First-principles data

Au3Ag2Sn [C2/m] was studied in LDA, where its density of states N(E) averaged over approximately E_F ± 0.2 eV equals 0.226 states/eV per atom. Mo2Ag2Cu [I4mm] (+6.75% [100]/[001] shear strain) was studied in PBEsol, where its density of states N(E) averaged over approximately E_F ± 0.2 eV equals 0.719 states/eV per atom, its strain energy E_s equals 21.21 meV per atom and its shear stress equals 6.736 GPa. RuWCN [P63mc] was studied in LDA, where its density of states N(E) averaged over approximately E_F ± 0.2 eV equals 0.653 states/eV per atom. Ta2NbP3 [Amm2] was studied in r2SCAN+rVV10+SOC, where its density of states N(E) averaged over approximately E_F ± 0.2 eV equals 0.151 states/eV per atom. AuB3Sb3 [Pm] was studied in SCAN, where its density of states N(E) averaged over approximately E_F ± 0.2 eV equals 0.358 states/eV per atom. Within PBE, Pd2AuAg [Pmm2] is found to have a density of states N(E) averaged over approximately E_F ± 0.2 eV of 0.542 states/eV per atom and an average electron speed at the Fermi level of 5.221 10⁵ m/s. antifluorite dimagnesium stannide (+4.5% [001]/[110] shear strain) was studied in optB88-vdW, where its density of states N(E) averaged over approximately E_F ± 0.2 eV equals 0.090 states/eV per atom and its shear stress equals 1.440 GPa. Within r2SCAN, Ag2PbGeO4 [P-3m1] (pressurized to 4 GPa) is found to have a density of states N(E) averaged over approximately E_F ± 0.2 eV of 0.351 states/eV per atom. Hf2MoN3 [P-3m1] ((0001) plane strained biaxially by -1.2%) was studied in r2SCAN, where its density of states N(E) averaged over approximately E_F ± 0.2 eV equals 0.439 states/eV per atom, its strain energy E_s equals 2.821 meV per atom and its half-trace of the in-plane stress tensor (compression negative) equals -3.231 GPa. Hf3NbN2 [Amm2] was studied in PBEsol, where its density of states N(E) averaged over approximately E_F ± 0.2 eV equals 0.380 states/eV per atom. Within LAK, Zr4GeAlC2 [P-6m2] is found to have a density of states N(E) averaged over approximately E_F ± 0.2 eV of 0.355 states/eV per atom. La2MoN2O2 [P-6m2] (at 5 GPa) was studied in PBEsol, where its density of states N(E) averaged over approximately E_F ± 0.2 eV equals 0.283 states/eV per atom and its maximum local spin moment equals 0.821 μ_B. Within PW91, ordered GaTe0.5S0.5 [P4/mmm] is found to have a density of states N(E) averaged over approximately E_F ± 0.2 eV of 0.320 states/eV per atom and an average electron speed at the Fermi level of 9.329 10⁵ m/s. TaTi3Si3Ge [Pm] was studied in LAK, where its density of states N(E) averaged over approximately E_F ± 0.2 eV equals 0.445 states/eV per atom. Within WC, Hf3NbN4 [P4/mmm] is found to have a density of states N(E) averaged over approximately E_F ± 0.2 eV of 0.342 states/eV per atom. Within r2SCAN+D3(BJ), TlNbSe2Te2 [P-6m2] is found to have a density of states N(E) averaged over approximately E_F ± 0.2 eV of 1.091 states/eV per atom. TiSnS2Se2 [Pm] was studied in PBE+D3(BJ), where its density of states N(E) averaged over approximately E_F ± 0.2 eV equals 0.225 states/eV per atom. Within WC, Ga4NAs3 [Cmmm] is found to have a density of states N(E) averaged over approximately E_F ± 0.2 eV of 0.455 states/eV per atom. ordered Sn0.4Si0.1Ge0.5 [Imm2] ((001) plane strained biaxially by +3%) was studied in PBE, where its density of states N(E) averaged over approximately E_F ± 0.2 eV equals 0.116 states/eV per atom, its strain energy E_s equals 12.47 meV per atom and its half-trace of the in-plane stress tensor (compression negative) equals 2.259 GPa. NbReS2Te2 [P-6m2] (at 4 GPa) was studied in r2SCAN+rVV10, where its density of states N(E) averaged over approximately E_F ± 0.2 eV equals 0.933 states/eV per atom. Within LDA, tantalum(III) nitride [P63/mmc] is found to have a density of states N(E) averaged over approximately E_F ± 0.2 eV of 0.171 states/eV per atom and an average electron speed at the Fermi level of 4.416 10⁵ m/s. Within LDA, PtPdNi2 [R3m] (at the lattice parameters of FePdNi2) is found to have a density of states N(E) averaged over approximately E_F ± 0.2 eV of 1.523 states/eV per atom, an average electron speed at the Fermi level of 2.907 10⁵ m/s, a spin polarization around the Fermi energy of -53.28 % and a maximum local spin moment of 0.692 μ_B. Within WC, simple cubic elemental tin (remark: doubtful) is found to have a density of states N(E) averaged over approximately E_F ± 0.2 eV of 0.574 states/eV per atom. Within r2SCAN+SOC, InAlPSb [P3m1] is found to have a density of states N(E) averaged over approximately E_F ± 0.2 eV of 0.028 states/eV per atom. A sheet of WTiSe3Te (-1.5% biaxial strain in its plane) was studied in revPBE, where its density of states N(E) averaged over approximately E_F ± 0.2 eV equals 0.541 states/eV per atom. A15 V3Au [Pm-3n] was studied in LDA, where its density of states N(E) averaged over approximately E_F ± 0.2 eV equals 1.823 states/eV per atom. SrZrNi4P4 [C2/m] ((100) plane strained biaxially by -1.5%) was studied in r2SCAN, where its density of states N(E) averaged over approximately E_F ± 0.2 eV equals 0.298 states/eV per atom. Within PBE, TaSi3C4 [Cm] (+1.5% (100) biaxial strain, out-of-plane dimension fixed) is found to have a density of states N(E) averaged over approximately E_F ± 0.2 eV of 0.209 states/eV per atom, a strain energy E_s of 5.026 meV per atom and a half-trace of the in-plane stress tensor (compression negative) of 5.875 GPa. tantalum(IV) telluride [P63/mmc] was studied in PBE+D3(BJ), where its density of states N(E) averaged over approximately E_F ± 0.2 eV equals 0.745 states/eV per atom. 1T-nickel ditelluride [P-3m1] was studied in PBE, where its density of states N(E) averaged over approximately E_F ± 0.2 eV equals 0.555 states/eV per atom. Within PBE, AgIn [P3m1] is found to have a density of states N(E) averaged over approximately E_F ± 0.2 eV of 0.321 states/eV per atom and an average electron speed at the Fermi level of 10.26 10⁵ m/s. Within LDA, Ca3Mg [Fm-3m] is found to have a density of states N(E) averaged over approximately E_F ± 0.2 eV of 1.119 states/eV per atom and an average electron speed at the Fermi level of 2.737 10⁵ m/s.